| Formula | Case | Functional | Remark | Average Ca–ligand bond length [angstrom] | Shortest Ca bond length [angstrom] | Ca-site ECoN | Maximum displacement of calcium atoms from their ideal sites [angstrom] | Average La–ligand bond length [angstrom] | Shortest La bond length [angstrom] |
|---|---|---|---|---|---|---|---|---|---|
| CaTiO₃ perovskite with combined La_Ca and K_Ca substitution (1 and 1 per 8 f.u.) | lowest arrangement found, stress-free, space group R3 | r²SCAN+rVV10 | not checked against measurements | 2.452 | 2.318 | 7.1 | 0.33 | 2.658 | 2.591 |